First-principles data

tungsten dioxydiiodide (space group Pnma, #62) was studied in r2SCAN+rVV10, where its total magnetic moment per atom equals 0.00 μB/atom. Within DFT-PBE, SnTa2O6 (space group C2/c) is found to have a total magnetic moment per atom of 0.00 μB/atom. GdLuOsPt (space group F4̄3m, #216) was studied in DFT (r2SCAN), where its total magnetic moment per atom equals 1.74 μB/atom. NdRuSi (space group P4/nmm, #129) was studied in DFT (r2SCAN) (remark: 4f moments left out), where its total magnetic moment per atom equals 0.00 μB/atom.